DFT results

When orthorhombic Be$_3$La$_2$As$_2$P$_2$ (Amm2) is calculated with DFT-PBEsol (remark: doubtful: it includes the strain energy of another functional's geometry), the mixing enthalpy with respect to P$\bar{6}$m2 Be$_3$La$_2$P$_4$ and P$\bar{6}$m2 Be$_3$La$_2$As$_4$ is -3.677 meV per atom.